Compound & Symmetry & Theory & Calculated band gap [eV] \\
\hline
KSn(CO$_{3}$)(PO$_{4}$) & P2$_{1}$ & r²SCAN & 4.1 \\
Ag$_{2}$CuHgCl$_{6}$ & P1 & r²SCAN+rVV10 & 0.7 \\
Hf$_{15}$SiO$_{32}$ & P1 & HSE06 & 5.9 \\
C$_{13}$H$_{8}$ClCuN$_{5}$O & P2$_{1}$/m & HSE06 & 3.4 \\